DFT results

Crystal, Method, Remark, "d_min(Ta–Si), adsorbate Ta to surface Si [Å]", Shortest Ta(adsorbate)–Ta(surface) bond length [Å], "d_min(C–Si), adsorbate C to surface Si [Å]", "d_min(C–Ta), adsorbate C to surface Ta [Å]", Ta–C bond length in the adsorbate [Å], Ta–O bond length in the adsorbate [Å]
Ta(CO) on the Si-terminated (10-12) surface of TaSi2, rev-vdW-DF2, the surface itself rearranges, 2.52, 2.76, 1.83, 2.24, 2.14, 1.95